Simulation summary

Task: estimate the GGA-PBEsol result for Rh₂Pd₂SbAs in P4mm.
Answer: formation energy from the elements -0.44 eV per atom

Q: What does HSE06+D3(BJ) give for ZrMoSe4 in Cm?
A: The formation energy from the elements is -0.95 eV per atom.

Q: What does PET-OMAD-S+D3(BJ) (machine-learned potential) give for MgHgZn2Te4 in Aem2?
A: The formation energy from the elements is -0.34 eV per atom.

Q: What does MACE-MPA-0 (machine-learned potential) give for WMnFeAl in F4̄3m?
A: The formation energy from the elements is -0.22 eV per atom.

Q: What does DFT-LDA give for La₂Zn₅In₃ in P4̄m2 (remark: doubtful: it includes the strain energy of another functional's geometry)?
A: The formation energy from the elements is -0.35 eV per atom.

Task: estimate the r²SCAN result for Cr₃Ti₄ in I4/mmm.
Answer: formation energy from the elements 0.20 eV per atom

Q: What does GGA-PBEsol give for Mo₃Au in Pm3̄n?
A: The formation energy from the elements is 0.13 eV per atom.

Q: What does rMS-RPBEl give for AgMnTe₂ in Cm (remark: doubtful: it includes the strain energy of another functional's geometry)?
A: The formation energy from the elements is -0.21 eV per atom.